formula & space group & method & result \\
\hline
Y$_2$RuB$_6$ & Pbam, no. 55 & DFT-r2SCAN & occupation n_4d per Y atom 2.0; barycentre of the filled part of the Y 4d band referenced to the Fermi energy -4.05 eV; occupation n_4d per Ru atom 7.0; barycentre of the filled part of the Ru 4d band referenced to the Fermi energy -3.38 eV; occupation n_2p per B atom 2.5; barycentre of the filled part of the B 2p band referenced to the Fermi energy -4.38 eV \\
La$_4$CoNi$_2$ & C2/m, no. 12 & DFT-r2SCAN & occupation n_3d per Ni atom 8.8; barycentre of the filled part of the Ni 3d band referenced to the Fermi energy -2.10 eV \\
Mg$_3$Ir$_4$Sn & Pmmm, no. 47 & DFT-r2SCAN & occupation n_5d per Ir atom 8.5; barycentre of the filled part of the Ir 5d band referenced to the Fermi energy -2.31 eV; occupation n_5s per Sn atom 1.3; barycentre of the filled part of the Sn 5s band referenced to the Fermi energy -8.92 eV; occupation n_5p per Sn atom 2.8; barycentre of the filled part of the Sn 5p band referenced to the Fermi energy -4.71 eV \\
Pt4Cu2In2B & I4/mmm & DFT-r2SCAN & occupation n_5d per Pt atom 9.0; barycentre of the filled part of the Pt 5d band referenced to the Fermi energy -4.09 eV; occupation n_3d per Cu atom 9.7; barycentre of the filled part of the Cu 3d band referenced to the Fermi energy -3.24 eV; occupation n_5s per In atom 1.2; barycentre of the filled part of the In 5s band referenced to the Fermi energy -7.05 eV \\
Ba$_3$In$_2$Ga$_2$ & Immm, no. 71 & DFT-r2SCAN & occupation n_5p per Ba atom 6.0; barycentre of the filled part of the Ba 5p band referenced to the Fermi energy -14.06 eV; occupation n_5s per In atom 1.4; barycentre of the filled part of the In 5s band referenced to the Fermi energy -5.07 eV; occupation n_5p per In atom 2.8; barycentre of the filled part of the In 5p band referenced to the Fermi energy -1.31 eV \\
C$_{11}$H$_8$ClN$_3$O & P$\bar{1}$, no. 2 & r2SCAN+rVV10 & occupation n_2p per N atom 3.5; occupied N 2p band centre relative to the VBM -4.83 eV; occupation n_3p per Cl atom 5.1; occupied Cl 3p band centre relative to the VBM -3.30 eV \\
Cs$_3$RbAg$_2$Sb$_2$ & Pm, no. 6 & r2SCAN+rVV10 & occupation n_5p per Cs atom 6.0; occupied Cs 5p band centre relative to the VBM -9.57 eV; occupation n_4p per Rb atom 6.0; occupied Rb 4p band centre relative to the VBM -12.18 eV; occupation n_4d per Ag atom 9.9; occupied Ag 4d band centre relative to the VBM -3.92 eV \\
La4Ir8P7 & P21/m & DFT-r2SCAN & occupation n_3p per P atom 3.5; barycentre of the filled part of the P 3p band referenced to the Fermi energy -5.07 eV \\